Calculated properties

compound & symmetry & theory & rigidity modulus [GPa] & Young's modulus of elasticity [GPa] \\
\hline
Mg-Cd-In compound Mg$_{5}$Cd$_{2}$In$_{5}$ & C2/m & DFT-r2SCAN & 13 & 36 \\
MgTe & F-43m & r2SCAN+rVV10 & 13 & 36 \\
HoICl2 & C2/m & r2SCAN+D4 & 6 & 15 \\
Ruddlesden–Popper Sr$_{3}$Ru$_{2}$O$_{7}$ & I4/mmm & DFT-r2SCAN & 81 & 207 \\
Li-Ca-Sn compound LiCa$_{3}$Sn$_{3}$ & C2/m & r2SCAN+rVV10 & 29 & 69 \\
rubidium chromium fluoride (RbCrF$_{6}$) & R-3 & r2SCAN+rVV10 & 12 & 30 \\
V4W3 & I4/mmm & DFT-r2SCAN & 46 & 131 \\
tantalum germanide (Ta$_{2}$Ge) & Pnma & DFT-r2SCAN & 108 & 278 \\
bismuth indium sulfide (BiInS$_{2}$) & P2$_{1}$/m & DFT-r2SCAN & 15 & 41 \\
La$_{2}$C$_{2}$S & C2/c & DFT-r2SCAN & 42 & 107 \\
CaGa2Sb2 & R-3m & DFT-r2SCAN & 31 & 76 \\
SmPt3Zn2 & P6/mmm & DFT-r2SCAN & 77 & 201 \\
Zr$_{4}$PS$_{5}$ & C2/m & DFT-r2SCAN & 47 & 117 \\
Ca-Ni-Ga compound CaNi$_{3}$Ga$_{2}$ & P6/mmm & r2SCAN+rVV10 & 71 & 179 \\
calcium vanadium oxide (CaV$_{4}$O$_{10}$) & Pmm2 & r2SCAN+U & 36 & 90 \\
hafnium zirconium nitride (Hf$_{2}$Zr$_{2}$N$_{3}$) & C2/m & r2SCAN+rVV10 & 120 & 306 \\
V-Mn compound VMn & Pm-3m & DFT-r2SCAN & 81 & 187 \\
Pu2BeSi3 & Fmmm & DFT-r2SCAN & 81 & 189 \\
Ca$_{3}$AsP$_{2}$ & P-62m & DFT-r2SCAN & 34 & 84 \\
Li7TaO6 & R3 & DFT-r2SCAN & 64 & 160 \\
Cd7P10 & Fdd2 & DFT-r2SCAN & 31 & 80 \\
YSc4Zr & Amm2 & DFT-PBEsol & 33 & 83 \\
Cu2HgGeTeSe3 & Cm & r2SCAN+rVV10 & 23 & 62 \\
Ba8CaZn7As8F8 & I-4m2 & DFT-PBEsol & 29 & 73 \\